First-principles data

[DFT (r2SCAN)] AgPd₂Te₃ (P3̄m1, no. 164): plasma frequency = 1.75 eV, Fermi-surface rms average of v_F = 3.68 ×10⁵ m/s, product of electrical resistivity ρ and carrier mean free path λ = 73.6 ×10⁻¹⁶ Ω m², smallest intraband plasma frequency = 1.14 eV, max. plasma freq. = 1.98 eV, resistivity–mean free path product along the best axis = 60.5 ×10⁻¹⁶ Ω m²
[DFT (r2SCAN)] Cs₃Re₂OF₁₀ (I4/mmm, no. 139): mean Bader charge on cesium atoms = 0.95 e, mean Bader charge on rhenium atoms = 2.65 e, mean Bader charge on oxygen atoms = -0.99 e, mean Bader charge on fluorine atoms = -0.72 e
[r2SCAN+rVV10] C₁₆H₁₁MnN₄O₃ (P1̄, no. 2): heat of formation = -0.12 eV per atom
[DFT (r2SCAN)] Y6Cu2In (Immm): Y-4d N(E_F) per eV per Y atom = 0.84, Cu-3d N(E_F) per eV per Cu atom = 0.087, In-5s N(E_F) per eV per In atom = 0.018, In-5p N(E_F) per eV per In atom = 0.33
[DFT (r2SCAN)] YCo2Ga3 (Cmcm): Y-4d N(E_F) per eV per Y atom = 0.50, Co-3d N(E_F) per eV per Co atom = 0.91, Ga-4s N(E_F) per eV per Ga atom = 0.020, Ga-4p N(E_F) per eV per Ga atom = 0.20
[DFT (r2SCAN)] Ti₄PdBi₂ (I4/mcm, no. 140): mean Ti Bader volume = 13.0 Å³, mean Pd Bader volume = 22.1 Å³, mean Bi Bader volume = 34.8 Å³
[DFT (r2SCAN)] Ba₂PtSnO₆ (R3̄m, no. 166): m_e* (∥ ab) = 0.61 m_e, c-axis electron effective mass = 7.0 m_e
[DFT (r2SCAN)] CaAg₄As₂ (R3̄m, no. 166): number of 4d electrons per silver atom in filled states = 9.9, occupied Ag 4d band center relative to the Fermi level = -5.08 eV, number of 4s electrons per arsenic atom in filled states = 1.8, occupied As 4s band center relative to the Fermi level = -11.26 eV, number of 4p electrons per arsenic atom in filled states = 4.4, occupied As 4p band center relative to the Fermi level = -3.10 eV
[r2SCAN+U+rVV10 shifted to the HSE06 gap] Li₂Co(CO₃)₂·4H₂O (C2/c, no. 15): static index of refraction (electronic only) = 1.58, electronic dielectric constant = 2.49, n at 589 nm = 1.59, optical birefringence (λ → ∞) = 0.107, refractive-index anisotropy at 589 nm = 0.112, Abbe number = 62
[DFT (r2SCAN)] Zr₃Co₂Ir (Cmmm, no. 65): worst-axis ρ_0λ = 17.8 ×10⁻¹⁶ Ω m², transport spin polarization P_t = 24 %
[DFT (r2SCAN)] UPd₂Al₃ (P6/mmm, no. 191): U-6d N(E_F) per eV per U atom = 0.34, U-5f N(E_F) per eV per U atom = 0.53, Pd-4d N(E_F) per eV per Pd atom = 0.12, Al-3p N(E_F) per eV per Al atom = 0.20
[DFT (r2SCAN)] CaSe2O6 (P21/c): mean Bader charge on calcium atoms = 1.68 e, mean Bader charge on selenium atoms = 2.54 e, mean Bader charge on oxygen atoms = -1.13 e